Computed values

Rb3NaLi4S4 [P-43m] | PET-OMAD-S+D3(BJ) (machine-learned potential) (remark: without LO-TO splitting) | top zone-centre optical mode: 272 cm⁻¹
MgZn2O3 [P3m1, #156], -3% biaxial strain in the (0001) plane, other dimensions held | rigid-ion Morse (force field) (remark: without LO-TO splitting) | top zone-centre optical mode: 759 cm⁻¹
TaSe2, two-dimensional crystal | PBEsol (remark: without LO-TO splitting) | top zone-centre optical mode: 268 cm⁻¹
ordered Hf0.5Zr0.5S0.5Se1.5 [P3m1, #156] | PBE+D3(BJ) (remark: without LO-TO splitting) | top zone-centre optical mode: 314 cm⁻¹
ordered Sc0.8Al0.2N [I4/mmm, #139] | PBE (remark: without LO-TO splitting) | top zone-centre optical mode: 743 cm⁻¹
ordered Hg0.2Cd0.8S0.8Se0.2 [I-4m2, #119] | PET-OMAD-S (machine-learned potential) (remark: without LO-TO splitting) | top zone-centre optical mode: 279 cm⁻¹
K2S3 [Cmc21], -1.5% biaxial strain in the (001) plane | PBEsol (remark: without LO-TO splitting) | top zone-centre optical mode: 450 cm⁻¹
CdPbS2 [P3m1], on the lattice of CdHgS2 | PET-OMat-S (machine-learned potential) (remark: without LO-TO splitting) | top zone-centre optical mode: 314 cm⁻¹